Simulation summary

Formula, Case, Functional, Remark, Shortest bond length S-O [Å], Longest bond length S-O [Å], Bond length S-C [Å], Height above the adsorbate-free surface's top heavy atom [Å]
α-cristobalite SiO2 (101) with silanol number αOH = 4.9 nm⁻² (single silanols), "S atom (in CH3O3S; bonded to 3 O and C) of the adsorbed product of the step OH* + MeSO3H → O3SMe* + H2O, areal coverage of 0.61 per square nanometer", r2SCAN+rVV10, the product may have lower forms, 1.42, 1.57, 1.76, 1.4
"Al2O3 (amorphous, 7.2 surface OH per nm²)", "S atom (bonded to 3 O and C) of intact adsorbed MeSO3H, areal coverage of 0.90 per square nanometer", r2SCAN+rVV10, "one small patch, and a learned potential made the glass; the surface is metastable, as it has a lower form; at best metastable, as a reacted form is lower", 1.42, 1.53, 1.75, 1.2